## BaSrBiInO6 (space group P21), wavelength: 580, thickness: 500, diameter: 5, bias: 0, gap: HSE06, bands: semilocal, shift: -0.62
a photodiode's simulation (drift-diffusion from r2SCAN and HSE06, with an input set by hand) results
remark: with an input set by hand
PD bandwidth: 6.19 GHz
quantum efficiency at a wavelength of 580 nm: 100 %
product of 3 dB bandwidth and QE: 6.18 GHz
photodiode saturation current density: 933.2 A/cm²